Sn₃S₂Se₄ (Cm)
functional: AM05
remark: doubtful: it includes the strain energy of another functional's geometry
formation energy per atom: -0.4 eV atom⁻¹

RuNi intermetallic (P4/mmm)
functional: DFT (PBEsol)
remark: doubtful: it includes the strain energy of another functional's geometry
formation energy per atom: 0.2 eV atom⁻¹

Mn₃Co₂IrGe₆ (manganese cobalt iridium germanide) (Cmmm)
functional: RPBE
remark: doubtful: it includes the strain energy of another functional's geometry
formation energy per atom: -0.1 eV atom⁻¹

CdZn3O4 (Pm)
functional: r2SCAN meta-GGA
formation energy per atom: -1.5 eV atom⁻¹

GaAl₅P₅As (Cm)
functional: DFT (PBEsol)
formation energy per atom: -0.5 eV atom⁻¹

Mg₃Zn₂O₅ (magnesium zinc oxide) (C2/m)
functional: DFT (PBEsol)
formation energy per atom: -2.2 eV atom⁻¹

Si₃SnGe₂ (Cm)
functional: DFT (PBEsol)
formation energy per atom: 0.1 eV atom⁻¹

LaPd₂Sb₂ (lanthanum palladium antimonide) (P4/nmm)
functional: PET-OMat-S (machine-learned potential)
formation energy per atom: -0.9 eV atom⁻¹

TaW intermetallic (Cmm2)
functional: DFT-LDA
remark: doubtful: it includes the strain energy of another functional's geometry
formation energy per atom: -0.1 eV atom⁻¹

Na₃Li₅O₄ (sodium lithium oxide) (P-43m)
functional: DFT (PBEsol)
formation energy per atom: -1.5 eV atom⁻¹

NbWHfTiO8 (Pm)
functional: DFT-LDA
formation energy per atom: -3.1 eV atom⁻¹

KAg₃Se₂ (potassium silver selenide) (C2/m)
functional: r2SCAN meta-GGA
formation energy per atom: -0.5 eV atom⁻¹

zircon LuVO₄
functional: DFT (PBEsol)
formation energy per atom: -3.0 eV atom⁻¹

Pd2TeS3 (Pc)
functional: PET-MAD-S 1.6 (machine-learned potential)
remark: doubtful: it relaxed to a cell whose proportions differ from the given one's by over 8%
formation energy per atom: -0.3 eV atom⁻¹

Al₃VO₆ (aluminum vanadium oxide) (R-3)
functional: AM05
remark: doubtful: it includes the strain energy of another functional's geometry
formation energy per atom: -2.8 eV atom⁻¹

Hf₂Zr₄TiNbO₁₆ (Imm2)
functional: DFT (PBEsol)
formation energy per atom: -3.4 eV atom⁻¹